{"formula": "NbCo6Sn3", "sg": "P63/m, No. 176", "xc": "DFT (r2SCAN)", "total magnetic moment per atom [μ_B/atom]": 0.89}
{"formula": "Pt2HfS4", "sg": "C2/m, No. 12", "xc": "r2SCAN+rVV10", "total magnetic moment per atom [μ_B/atom]": 0.00}